Calculated properties

## m-HfO₂, iron replacing hafnium (FeHf), net spin moment: 4 μB for charge 0, 5 μB for charge -1
r2SCAN meta-GGA results
remark: the spin is unsure; from an extrapolated curve; such values missed their lab check
Franck–Condon energy E_FC in final charge state 0, from the ground-state geometry of initial charge state -1: 0.81 eV
S (q = 0, from the q = -1 geometry): 21